Computed values

## gaseous BeBr, name: beryllium monobromide
ωB97X-D3(BJ) results
Hirshfeld charge on the Be atom: 0.19 e
Hirshfeld charge on the Br atom: -0.19 e
Hirshfeld spin population on the Be atom: 0.94
Hirshfeld spin population on the Br atom: 0.06

## gaseous BeF⁺, singlet, cation of: beryllium monofluoride
ωB97X-D3(BJ) results
Hirshfeld charge on the Be atom: 1.19 e
Hirshfeld charge on the F atom: -0.19 e

## gaseous BeO, name: beryllium monoxide
ωB97X-D3(BJ) results
Hirshfeld charge on the Be atom: 0.60 e
Hirshfeld charge on the O atom: -0.60 e